First-principles data

monoclinic copper iron oxide Cu3FeO4 in P21/m by r²SCAN => theoretical band gap E_g 0.51 eV
triclinic lutetium hafnium oxide Lu2Hf5O13 in P1 by r²SCANh => theoretical band gap E_g 5.91 eV
tetragonal potassium copper zinc sulfide KCuZnS2 in I-4m2 by HSE06 => theoretical band gap E_g 2.57 eV
triclinic Ir3Te2I5 in P-1 by HSE06 => theoretical band gap E_g 1.56 eV
Ra2LaReO6 in Fm-3m by HSE06 => theoretical band gap E_g 0.79 eV
cubic thallium tantalum sulfide Tl3TaS4 in I-43m by an optimally tuned hybrid with spin-orbit coupling => theoretical band gap E_g 2.93 eV [lab value: optical gap 2.6 eV (optical transmittance edge)]
tetragonal lithium copper oxide LiCuO in I4/mmm by DD-r²SCANH with spin-orbit coupling => theoretical band gap E_g 2.67 eV
tetragonal rubidium magnesium arsenide RbMgAs in P4/nmm by HSEsol => theoretical band gap E_g 1.81 eV
monoclinic LiB3O5 (lithium triborate) in C2 by DD-r²SCANH => theoretical band gap E_g 11.37 eV [lab value: LiB3O5 (Pna21): band gap 7.75 eV (298 K, direct)]
hexagonal rubidium aluminum hydride Rb2AlH3 in P63mc by r²SCAN => theoretical band gap E_g 1.88 eV
triclinic Bi2BrCl5 in P1 by PBE => theoretical band gap E_g 3.19 eV
orthorhombic BaSrPb intermetallic in Pnma by HSE06 => theoretical band gap E_g 0.45 eV
orthorhombic Sc2GeF8 in Imm2 by r²SCAN+rVV10 => theoretical band gap E_g 4.37 eV
tetragonal NiRhZnGa intermetallic in I-4m2 by r²SCAN => theoretical band gap E_g 0.00 eV
orthorhombic nickel tin phosphide Ni3SnP6 in Pmma by r²SCAN => theoretical band gap E_g 0.00 eV
hexagonal WS2 (tungsten disulphide) in P63/mmc by HSE06+D3 => theoretical band gap E_g 1.29 eV [lab value: band gap 1.3 eV (single crystal, p-type)]